1. K₂O₃Pb₂ in I2₁3: GW (G₀W₀@r²SCAN) calculated Eg 2.66 eV
2. Ga₅NSb₄ in Cm: hybrid DFT (HSE06) calculated Eg 0.00 eV
3. HgMg₂SeTe₂ in P1: DFT-LDA calculated Eg 0.92 eV
4. Re₃S₅Te₃Ti in P3m1: HSE06+D3(BJ) calculated Eg 0.00 eV
5. V5Co in P2/m: BEEF-vdW calculated Eg 0.00 eV
6. Y2ZnIn in Amm2: DFT-LDA calculated Eg 0.00 eV
7. AlBiGaSb in I2₁2₁2₁: DFT-LDA calculated Eg 0.00 eV
8. AlCCo₂Fe in P4/mmm, +2% biaxial strain in the (100) plane, other dimensions held: DFT (r2SCAN) calculated Eg 0.00 eV
9. GaO₆PSr₂ in I4/m, on the lattice of Sr2GaSbO6: hybrid DFT (HSE06) calculated Eg 1.76 eV
10. TiSe3 in P21/m, +3.6% shear strain between [010] and [100]: HSE06+D3(BJ) calculated Eg 0.41 eV
11. C₂SiTi₂W in P3m1: HSE03 calculated Eg 0.00 eV
12. Al₉Nb₂W in Fmmm: hybrid DFT (HSE06) calculated Eg 0.00 eV